First-principles data

Crystal & Space group & System & Functional & Remark & Result \\
\hline
Ag_S point defect in suspended monolayer 2H-MoS$_2$ & - & - & dielectric-dependent range-separated hybrid r²SCAN & such values missed their lab check & E(0/+1) - E$_{VBM}$ 1.13 eV; E$_{CBM}$ - E(0/+1) 1.62 eV; ε(+1/0) vs. vacuum -5.53 eV; E(-1/0) - E$_{VBM}$ 2.09 eV; E$_{CBM}$ - E(-1/0) 0.66 eV; ε(0/-1) vs. vacuum -4.56 eV \\
a-InGaZnO (In:Ga:Zn = 1:1:2) with one O atom replaced by F & - & Fermi level at the CB minimum, reservoirs ½F$_2$ and ½O$_2$ & r²SCAN & a learned potential made the glass; not checked against measurements; some of its traps are shallow in r2SCAN, and may ionise in a larger cell & root-mean-square deviation of the formation energy from its site average, charge -1 0.60 eV \\
V_O in amorphous In-Ga-Zn-O (In:Ga:Zn = 2:1:1 at. ratio) & - & averaged over 6 sites, each O site surrounded by 3 In + 1 Zn, Fermi level at the conduction band minimum, referenced to ½O$_2$ & HSE06 & a learned potential made the glass; not checked against measurements & E^f (q = +2) 2.78 eV \\
the gas-phase dissociation SeH(OtBu) → SeH + OtBu & - & - & CCSD(T)//ωB97X-D3(BJ) & not checked against measurements & energy required to break the bond at T = 0 K 2.27 eV \\
clean W(110) surface & - & reaction [C4H10O3Si]H* + HfCl4 → [C4H10O3Si]HfCl3* + HCl at a full inhibitor layer of butyltrihydroxysilane (bound by Si(nBu)(OH)3 → SiC4H11O3* + ½ H2; 5.4 per nm²), less one molecule per cell,, slab cell with a surface area of 1.48 nm² & optB88-vdW//r²SCAN+rVV10 & not checked against measurements; from a constrained structure, not a true saddle; the reference layer relaxed to a lower form & apparent activation energy relative to the separated reactants 0.18 eV; ΔE‡ (from the adsorbed state) 0.72 eV \\
gas-phase protolysis Rh(CH2CHCH2)3 + HN(CH3)2 → Rh(CH2CHCH2)2(N(CH3)2) + CH3CHCH2 & - & - & PBE0-D3(BJ)//ωB97X-D3(BJ) & the same calculation in ωB97M-V missed its lab check on transition metals' reaction enthalpies & 298 K reaction enthalpy 76.6 kJ/mol \\
reaction CH$_3$C(C)CH$_2$* + O* → CH$_3$C(C)CH* + OH* on the Ru(0001) surface & - & - & harmonic transition-state theory on RPBE//rev-vdW-DF2 & - & log10 of the forward rate constant in s⁻¹ at 200 °C, per site at unit coverages -1.6; log10 of the forward rate constant in s⁻¹ at 300 °C, per site at unit coverages 1.0; log10 of the forward rate constant in s⁻¹ at 400 °C, per site at unit coverages 2.9; log10 of the reverse rate coefficient in s⁻¹ per surface site at 300 °C, for unit coverages of the reacting species 4.3 \\
N on O's site in amorphous In-Ga oxide (In:Ga = 1:5) & - & at an O site originally bonded to Ga at 1.82 Å, Ga at 1.85 Å, In at 2.13 Å, Fermi level at the conduction band minimum, against ½N2 and ½O2 & HISS & a learned potential made the glass; not checked against measurements, and a related check on crystals missed; one site in one model & E^f (q = +1) 6.96 eV; E^f (q = -1) 3.33 eV \\
non-crystalline HfO$_2$ carrying 6.7 OH per nm² of surface & - & surface Hf atom (bonded to 6 O, and to C of the adsorbate; 3.3 Å below the adsorbate-free surface's top heavy atom) beside intact adsorbed CO, at a coverage of 0.84/nm² & r²SCAN+rVV10 & one small patch, and a learned potential made the glass & smallest bond length d(Hf–O) 1.98 Å; longest Hf–O bond length 2.24 Å; interatomic distance of the Hf-C bond (substrate to adsorbate) 2.58 Å \\
gaseous Ta(O)Me & - & name: methyloxotantalum & ωB97M-V//ωB97X-D3(BJ) & not checked against measurements; spin-contaminated; lacks the spin-orbit correction & anion VDE 1.27 eV \\
Hf(OMe)4 adsorbed on dried amorphous SiO2, with strained, exposed Si and 1.4 free OH per nm² & - & coverage 0.69 per nm², intact & r²SCAN+rVV10 & this method missed its lab check; one small patch, and a learned potential made the glass; counts from the monomer, though the vapour can be largely dimers; the surface is metastable, as it has a lower form; at best metastable, as a reacted form is lower in r2SCAN+rVV10 & E$_{slab}$+ads − E$_{slab}$ − E$_{ads}$,free -3.05 eV \\
zinc-blende AlP & F-43m & O on P's site, charge -1, O relaxed off the site, no free-carrier scattering, 1e20 defects/cm³ & PBEsol (partly with r²SCAN force constants) + T-matrix and Boltzmann transport & the same calculation in r2SCAN missed its lab check on dopants that give free carriers; the defect's scattering is probably a little low & lattice thermal conductivity at room temperature with defect scattering from force-constant changes only 40.3 W/mK \\